Calculated properties

1. Ni2RhCuN (P4/mmm, No. 123): DFT-r2SCAN Ni–N nearest-neighbor distance 1.86 Å, Rh–N nearest-neighbor distance 1.98 Å, Rh–Cu nearest-neighbor distance 2.63 Å